Simulation summary

At the DFT (r2SCAN) level, an AgGa$_{3}$(221) slab (Pm$\bar{3}$m) shows a γ$_{surf}$ of 0.36 J m-2.